DFT results

hybrid DFT (HSE06) gives a sheet of GeSb2Se2Te2 (R3m) (1 layer) (remark: doubtful) an ionisation energy of 5.31 eV.

DFT (PBEsol) predicts that the (11-20) facet of ferroelectric LN (R3c, no. 161) (7.7 Å slab) has an ionisation energy of 7.20 eV.

HSE06@PBE predicts that a 2D slab of Sb3GaSeS3Te2 (Cm, no. 8) (layer count 1) (remark: doubtful) has an ionisation energy of 5.87 eV.

Experimentally, TiO2 (anatase, I41/amd) has an ionisation energy of 7.3 eV (valence band maximum relative to vacuum). DFT-LDA predicts that the (1 0 0) facet of titania-II (Pbcn, no. 60) (6.8 Å slab) has an ionisation energy of 8.11 eV.

DFT (PBEsol) predicts that the (0 0 1) facet of AlTaO4 (aluminium tantalate) (C2/m, no. 12) (12.3 Å slab) has an ionisation energy of 6.89 eV.

DFT-LDA predicts that a 2D slab of Bi2As2S3Te3 (remark: doubtful) has an ionisation energy of 5.96 eV.

DFT (PBEsol) predicts that the (11-20) facet of AlBN2 (R3m, no. 160) (5.7 Å slab) has an ionisation energy of 5.34 eV.

DFT (r2SCAN) predicts that the (110) surface of CsTlClI (P4mm) (13.7 Å film) has an ionisation energy of 5.05 eV.

DFT (PBE) gives the (0 1 0) facet of Nb2AsP (Imm2, no. 44) (3.4 Å slab) an ionisation energy of 4.88 eV.

DFT (r2SCAN) predicts that the (0 0 1) facet of B-tantala (13.4 Å slab) has an ionisation energy of 8.75 eV.

DFT (PBEsol) predicts that the (100) surface of CrNbO4 (I-4m2) (3.9 Å film) has an ionisation energy of 5.06 eV.

HSE06@PBE predicts that a 2D slab of Sn2S3Se (Pmc21, no. 26) (2-layer stack) (remark: doubtful) has an ionisation energy of 6.61 eV.

r2SCAN+rVV10 gives a 2D slab of GeAsSe (Pnna, no. 52) (layer count 1) an ionisation energy of 5.94 eV.

DFT (PBE) gives the (0 1 0) facet of PtPdSe4 (P21/c, no. 14) (8.9 Å slab) an ionisation energy of 4.69 eV.

optB86b-vdW predicts that a 2D slab of HfZr2S6 (C2/m, no. 12) (2-layer stack) has an ionisation energy of 6.48 eV.

DFT (r2SCAN) gives the (1 1 0) facet of ThSiO4 (thorium orthosilicate) (I41/amd, no. 141) (5.0 Å slab) an ionisation energy of 7.07 eV.

DFT-LDA gives a 2D slab of Mo2Se3S (remark: doubtful) an ionisation energy of 5.54 eV.

In experiments on BaS (cubic, Fm-3m), the ionisation energy is 4.9 eV (298 K, photoelectric threshold). BLYP+D3(BJ) predicts that the (1 1 0) facet of rock-salt barium sulphide (Fm-3m, no. 225) (11.4 Å slab) has an ionisation energy of 2.97 eV.

optB88-vdW gives a sheet of BeCl2 (P-3m1) (3 layers) an ionisation energy of 7.85 eV.

DFT (PBEsol) predicts that the (1 0 0) facet of HfSnO4 (P-421m, no. 113) (7.3 Å slab) has an ionisation energy of 7.80 eV.

DFT (PBE) predicts that the (11-20) facet of SnSiGe2 (R3m, no. 160) (film thickness: 6.2 Å, termination: H) has an ionisation energy of 4.69 eV.

DFT (PBEsol) predicts that the (1 1 0) facet of HfZrO4 (HZO) (I41/a, no. 88) (7.1 Å slab) has an ionisation energy of 5.84 eV.

BLYP predicts that the (1 0 0) facet of tetragonal tungsten(VI) oxide (P4/ncc, no. 130) (13.4 Å slab) has an ionisation energy of 8.49 eV.

hybrid DFT (HSE06) predicts that the (1 0 0) facet of Pb2SSe (P4/nmm, no. 129) (4.3 Å slab) has an ionisation energy of 5.24 eV.